{"formula": "SnSi7C8", "sg": "R3m", "case": "+1% uniaxial strain along [11-20]", "xc": "PBE", "harmonic mean of the directional hole effective masses [m0]": 0.614, "strain energy per atom [meV per atom]": 1.386, "uniaxial normal stress (compression negative) [GPa]": 3.936}
{"formula": "Ga2ScYO6", "sg": "P-3m1", "xc": "r2SCAN", "volume per atom [A^3/atom]": 11.7}
{"formula": "TiTaC2", "sg": "P-6m2", "xc": "PBEsol", "volume per atom [A^3/atom]": 12.4}
{"formula": "ordered Ge1.5Si1.5N4", "sg": "R-3m", "xc": "revPBE", "remark": "doubtful: it includes the strain energy of another functional's geometry", "formation energy [eV atom⁻¹]": -0.39}